Simulation summary

[LDA] polar orthorhombic (Pca21) ZrO2 with Sc on 6.25% of the cation sites and compensating vacancies on 1.56% of the O sites, (001) film at 0% biaxial strain, one quasi-random Zr30Sc2O63 cell, single domain, axis 1 the long one and 3 along the polarization as counted from fluorite (remark: not checked against measurements): elastic constant C44 = 80 GPa, elastic constant C55 = 85 GPa, elastic constant C66 = 118 GPa
[TASK] SiO2 on (001) silicon (model 2), Si dangling bond (backed by three Si, a centre of the Pb family) near the interface, 1.3 Å from interface 2 on the Si side (remark: one site in one model; the same calculation in HSE06 failed its lab check): effective correlation energy U (charge 0) = 1.06 eV
[PBEsol on r2SCAN+rVV10 geometries] freestanding anatase-phase (I41/amd) TiO2 nanosheet with (001) faces and 6 cation layers, 2×2 cell, with 1 × (O replaced by 2 Cl) on each face per 57 Å² cell (remark: not checked against measurements; these methods wrongly put other TiO2 phases below rutile): energy relative to the bulk rutile (P42/mnm) phase and free HCl and H2O at 0 K = 127.4 meV per cation, energy of the crystal that it was cut from relative to the bulk rutile (P42/mnm) phase = -63.4 meV per cation
[rev-vdW-DF2] bare monoclinic HfO2(-111), ordered monolayer of the alcohol C8H18O (R-OH → RO* + H*, R = octyl, H* on a surface anion), 2.29 molecules per nm², 1 per cell (remark: this kind of calculation missed its lab check): monolayer thickness (from the uncoated surface's top atom to the molecules', not counting H) = 5.1 Å
[transition-state theory with Eckart tunneling on ωB97M-V//ωB97X-D3(BJ)] reaction of Al(CH3)3 with HI to form Al(CH3)2I and CH4 in the gas phase (remark: this method missed its lab check on rates): log10 of the reaction probability per collision (100 °C, high-pressure limit) = -5.2, log10 of the reaction probability per collision (200 °C, high-pressure limit) = -4.9, log10 of the reaction probability per collision (300 °C, high-pressure limit) = -4.6, log10 of the reaction probability per collision (400 °C, high-pressure limit) = -4.4
[PBEsol] Mo_4 cluster supported on a WS2 monolayer, putative global minimum, unreacted with the surface (remark: the same calculation in r2SCAN+rVV10 missed its lab check): binding energy per atom against isolated adatoms (positive if bound) = 2.48 eV, energy to detach one atom as an isolated adatom = 3.94 eV, energy per atom relative to the bulk metal = 3.13 eV, binding energy per atom against free atoms (positive if bound) = 3.98 eV, energy to split into adsorbed clusters of 2 and 2 atoms = 4.10 eV
[ωB97M-V/C-PCM//B3LYP-D4] the aqueous cleavage of the Si-C bond of SiF-CH2 at a corner of the cage Si4(CH2)6, whose other corners bear H (a cluster model of SiC) by water, 3 further explicit waters, in pure water, associative path (remark: this method missed its lab check): Gibbs energy of the reactant complex relative to the separated reactants (25 °C) = 30.1 kJ/mol, Gibbs energy of the first transition state relative to the separated reactants (Si-O forms, 25 °C) = 129.1 kJ/mol, Gibbs energy of the first intermediate relative to the separated reactants (adduct, 25 °C) = 119.5 kJ/mol, Gibbs energy of the second intermediate relative to the separated reactants (adduct, 25 °C) = 161.7 kJ/mol, Gibbs energy of the third transition state relative to the separated reactants (Si-C breaks and H transfer, 25 °C) = 201.7 kJ/mol, Gibbs energy of the product complex relative to the separated reactants (25 °C) = -56.1 kJ/mol
[RPBE//rev-vdW-DF2] the reaction AlHF* → AlH* + F* on Al-terminated Al3Ta(110): activation barrier from the adsorbed reactant = 0.59 eV
[r2SCAN+rVV10//rev-vdW-DF2] reaction TaNBr* → TaN* + Br* on N-terminated ε-TaN(10-11) (remark: this method puts whole depositions too far uphill): reaction energy (each species adsorbed separately) = 0.09 eV
[CCSD(T)//PBE0-D3(BJ)] gas-phase reaction AlF3 → AlF2 + F (remark: not checked against measurements): reaction enthalpy at 298 K = 647.5 kJ/mol
[r2SCAN+rVV10//rev-vdW-DF2] the reaction CNH* → CN* + H* on Si-terminated NiSi2(111) (remark: not checked against measurements): reaction energy (each species adsorbed separately) = -0.52 eV
[rev-vdW-DF2] reaction RhCp(CO)2* + H* → Rh(CO)2* + CpH* on Rh(111) (remark: this method puts whole depositions too far uphill): reaction energy (each species adsorbed separately) = -0.21 eV
[ωB97X-D3(BJ)] entrance-channel complex of the gas-phase CuCl + Si2H6 → CuH + SiH3SiH2Cl exchange reaction, singlet spin state: Cu-Cl distance (bond that the reaction breaks) = 2.09 Å, Cu-Cl Mayer bond order (bond that the reaction breaks) = 0.98, Si-H distance (bond that the reaction breaks) = 1.58 Å, Si-H Mayer bond order (bond that the reaction breaks) = 0.57, Cu-H distance (bond that the reaction forms) = 1.61 Å, Cu-H Mayer bond order (bond that the reaction forms) = 0.37
[harmonic transition-state theory on r2SCAN+rVV10//rev-vdW-DF2] SiF2(CH3)2* → SiF(CH3)2* + F* on Mo(110) (remark: the same calculation in rev-vdW-DF2 missed its lab check on barriers): log10 of the forward rate constant in s⁻¹ (200 °C) = 6.8, log10 of the forward rate constant in s⁻¹ (300 °C) = 7.4, log10 of the forward rate constant in s⁻¹ (400 °C) = 7.9, log10 of the backward rate constant in s⁻¹ (300 °C, per site at unit coverages) = 2.3, log10 of the reaction probability per collision from the gas (300 °C) = -3.6
[r2SCAN+rVV10] amorphous InGaZnO4 with 6.9 OH per nm², (dimethylamino)trimethylsilane adsorbed, 1.16 nm² cell (remark: one patch of a glass that a learned potential made; the slab has a lower form): change in the cell's dipole moment on adsorption (positive if its positive end points outward) = 0.18 e Å, zero-point correction to the adsorption energy = 0.06 eV, harmonic entropy of adsorption (250 °C, 1 bar) = -214 J/(mol K)
[harmonic transition-state theory on RPBE//rev-vdW-DF2] CH3CH2CH2* → CH3CHCH2* + H* on Ir(111): log10 of the forward rate constant in s⁻¹ (200 °C) = 8.6, log10 of the forward rate constant in s⁻¹ (300 °C) = 9.3, log10 of the forward rate constant in s⁻¹ (400 °C) = 9.9, log10 of the backward rate constant in s⁻¹ (300 °C, per site at unit coverages) = 7.1
[ωB97M-V//ωB97X-D3(BJ)] the gas-phase dissociative electron attachment e⁻ + CH2=CF → CF⁻ + CH2, parent molecule: 1-fluorovinyl radical (remark: not checked against measurements): thermochemical threshold energy at 0 K = 4.87 eV
[LAK on r2SCAN geometries] amorphous 1:1:2 indium-gallium-zinc oxide, O atom (bonded to 2 In and 2 Zn; 2.57 Å from the defect) at an O vacancy (charge 0; the missing O was bonded to 1 In and 3 Zn; nearest metals In at 1.6 Å, Zn at 1.8 Å, Zn at 2.3 Å, Zn at 2.4 Å and Ga at 3.6 Å) (remark: such values missed their lab check; a learned potential made the glass): quadrupole coupling C_Q of ¹⁷O = 2.61 MHz
[HSE06 (relaxed in HSE06) + transition-state theory with r2SCAN prefactors] an O vacancy holding two H in amorphous In-Ga oxide (In:Ga = 2:1), mean over sites (remark: a learned potential made the glass; not checked against measurements; in r2SCAN it would probably ionise first at most sites): log10 of the lowest-barrier hop's rate per second (charge 0, H moves among the metals, at 100 °C) = 0.8, log10 of the lowest-barrier hop's rate per second (charge 0, H moves among the metals, at 250 °C) = 4.4, log10 of the lowest-barrier hop's rate per second (charge 0, H moves among the metals, at 400 °C) = 6.3
[PBE0-D3(BJ)//ωB97X-D3(BJ)] gas-phase DEA channel RhCl(NH2) + e⁻ → RhCl⁻ + NH2 (remark: not checked against measurements; a ground state's spin is unsure): thermochemical threshold energy at 0 K = 0.93 eV
[rev-vdW-DF2//r2SCAN+rVV10] W (110), bare, reaction Hf(NMe2)4 → Hf(NMe2)3* + NMe2* (Hf(NMe2)4 = tetrakis(dimethylamido)hafnium) at a full inhibitor layer of hexamethyldisilazane (bound by SiMe3(NHSiMe3) → Si2C6H18N* + ½ H2; 2.0 per nm²), surface cell area 1.48 nm² (remark: not checked against measurements; from a constrained structure, not a true saddle; the inhibitors move aside, over an unknown barrier): transition-state energy (relative to the separated reactants) = 3.08 eV, activation barrier (from the adsorbed state) = 3.64 eV, shift of the transition-state energy by the inhibitor (inhibited less uninhibited surface, each at its best site) = 6.08 eV
[scalar-relativistic r2SCAN] isolated neutral Ar–In atom pair, lowest electronic state identified: energy of the next electron configuration found above the lowest (3.25 Å apart) = 0.34 eV
[r2SCAN on HSE06 geometries] α-quartz SiO2, Se_O, charge +1, spin 1/2, about C1 symmetry, nucleus: O with 2 Si at 1.62 to 1.63 Å, 3.25 Å from the atom with the most spin: quadrupole coupling eQVzz/h of ¹⁷O = -5.00 MHz, net spin on the atom (in its Voronoi cell) = 0.026 electrons
[LAK on r2SCAN geometries] amorphous 3:2:1 indium-gallium-zinc oxide, H atom (of a hydroxyl; nearest O at 0.970 and 1.96 Å; its O has Zn at 2.06 Å (which has 5 O), Ga at 2.11 Å (5 O), In at 2.49 Å (6 O)) at interstitial H (charge -1; as a hydroxyl; nearest metals Zn at 2.5 Å, Ga at 2.5 Å, In at 2.7 Å, In at 2.8 Å and Ga at 3.0 Å) (remark: such values missed their lab check, which had only other elements; a learned potential made the glass; metals trap two of the electrons, and in HSE06 such forms are almost never as stable as charge +1): quadrupole coupling C_Q of ²H = 0.275 MHz, field-gradient asymmetry η = 0.06
[r2SCAN] 4H-SiC (P63mc), Te_Si–V_Si center, ground-state configuration along the migration path (remark: a rival form or path lies close; not checked against measurements): relaxation volume (charge +1, Fermi level at the valence band top) = -0.3 Å³, relaxation volume (charge +1, Fermi level at the conduction band bottom) = 0.1 Å³
[r2SCAN + dilute-defect thermodynamics with r2SCAN vibrations] Cu2Al3 (P-3m1), Cu vacancy (remark: this method missed its lab check on diffusion in compounds): log10 of the equilibrium concentration per lattice site at 400 °C (stoichiometric crystal) = -2.2, log10 of the equilibrium concentration per lattice site at 400 °C (0.2 at.% excess Al) = -2.1, log10 of the equilibrium concentration per lattice site at 400 °C (0.2 at.% excess Cu) = -2.3
[LAK] Ni12P5 (I4/m), cell and coordinates from the r²SCAN meta-GGA: mean Fermi velocity = 3.01 ×10⁵ m/s
[rev-vdW-DF2] an adlayer of NH on Si-terminated ZrSi2(021) (axes c < a < b), 0.92 nm² cell (remark: the surface itself rearranges): work function (8.7 per nm²) = 3.44 eV, mean Bader charge per adsorbate (8.7 per nm²) = -1.41 e, work function (10.9 per nm²) = 3.32 eV, mean Bader charge per adsorbate (10.9 per nm²) = -1.42 e, work function (13.1 per nm²) = 3.05 eV, mean Bader charge per adsorbate (13.1 per nm²) = -1.45 e
[one-shot HSE06 on r2SCAN+rVV10 orbitals and geometries] isolated slab with 6 metal-atom layers built from bulk P21/c HfO2 in the (-111) orientation, bare slab, 2 In_Hf + 1 V_O per 44 Å² cell, In in the 2nd cation layer (remark: the same calculation in r2SCAN+rVV10 missed its lab check): segregation energy from the film's middle (negative if favorable) = -0.038 eV per In
[r2SCAN] Al (Fm-3m), freestanding 2.99-nm-thick (100)-oriented thin film, number of atomic layers: 15, T: 300 K, transport axis: [011] (remark: not checked against measurements): ballistic conductance per width = 48.8 G₀/nm, ballistic conductance per cross-sectional area = 1.26 ×10¹⁵ S/m², ratio to the bulk's ballistic conductance per area = 0.920, ratio to the bulk's conductivity (at the same constant relaxation time) = 0.870
[r2SCAN] non-crystalline In-Zn oxide of metal composition In:Zn = 1:5, O atom (bonded to 1 In and 3 Zn; 2.39 Å from the defect) at interstitial H (charge +1; as a hydroxyl; nearest metals Zn at 2.3 Å, Zn at 2.4 Å, Zn at 2.4 Å, Zn at 2.5 Å and Zn at 2.9 Å) (remark: not checked against measurements; a learned potential made the glass; includes a lasting rearrangement of the glass; without the cell's charged background, about 0.2 eV higher per unit of positive charge; with the core hole its sign may differ): initial-state O 1s binding-energy shift (relative to its element's mean in the defect-free film) = 0.10 eV, initial-state O 1s binding-energy shift (relative to the same atom without the defect) = -0.09 eV
[PBEsol + Boltzmann transport with a constant mean free path] Y3Pd4 (R-3), cell and coordinates from the r²SCAN meta-GGA (remark: not checked against measurements): transverse orbital magnetoresistance Δρ/ρ (averaged over three axes, with field times mean free path at 100 T nm) = 3.2 %, transverse orbital magnetoresistance Δρ/ρ (averaged over three axes, with field times mean free path at 1000 T nm) = 62 %, longitudinal orbital magnetoresistance Δρ/ρ (averaged over three axes, with field times mean free path at 100 T nm) = 1.8 %, longitudinal orbital magnetoresistance Δρ/ρ (averaged over three axes, with field times mean free path at 1000 T nm) = 30 %